First-principles data

Compound & Space group & Case & Functional & Result \\
\hline
(0001) Ir$_{3}$La$_{8}$ surface & R$\bar{3}$ & 12.2 Å film & DFT-r2SCAN & mean distance to the nearest neighbour 2.789 Å; distance between the film's outermost nuclei 10.64 Å; shortest distance between two atoms 2.562 Å \\
(110) GaIrRuV surface & F$\bar{4}$3m & 4.2 Å film & DFT-r2SCAN & mean distance to the nearest neighbour 2.412 Å; distance between the film's outermost nuclei 2.703 Å; shortest distance between two atoms 2.288 Å \\
(10$\bar{1}$0) Zr$_{2}$Si surface & P$\bar{6}$2m & 12.7 Å film & DFT-r2SCAN & mean distance to the nearest neighbour 2.745 Å; distance between the film's outermost nuclei 11.04 Å; shortest distance between two atoms 2.677 Å \\
(110) TiGeO$_{4}$ surface & C2/m & 10.5 Å film & DFT-HSE06 & mean distance to the nearest neighbour 1.842 Å; distance between the film's outermost nuclei 9.331 Å; shortest distance between two atoms 1.768 Å \\
CaSnO3 & - & (110) film, about 12 Å thick (on the ordered crystal's own axes), with Sr for the outermost Ca & DFT-PBEsol & mean distance to the nearest neighbour 2.092 Å; height between the outermost atoms 11.34 Å; distance from a replaced site to the nearest atom of the rest of the film 2.323 Å \\
(0001) Co$_{9}$Nb$_{2}$Ta surface & R$\bar{3}$m & 12.3 Å film & DFT-PBEsol & mean distance to the nearest neighbour 2.468 Å; distance between the film's outermost nuclei 10.27 Å; shortest distance between two atoms 2.416 Å \\
(10$\bar{1}$1) RhIr$_{2}$Sc$_{4}$ surface & R$\bar{3}$m & 7.6 Å film & DFT-r2SCAN & mean distance to the nearest neighbour 2.620 Å; distance between the film's outermost nuclei 6.656 Å; shortest distance between two atoms 2.562 Å \\
(0001) TiGe$_{2}$ surface & P6$_{2}$22 & 11.3 Å film & DFT-r2SCAN & mean distance to the nearest neighbour 2.632 Å; distance between the film's outermost nuclei 9.162 Å; shortest distance between two atoms 2.604 Å \\